Within r2SCAN+D3(BJ), ScSeF [C2/m] (+0.75% biaxial strain in the (001) plane) (remark: without LO-TO splitting) is found to have a highest Γ-point phonon frequency of 387 cm⁻¹. BiZn3Ca3P2H3 [R3] was studied in r2SCAN+SOC, where its electron effective mass m* equals 0.43 m0.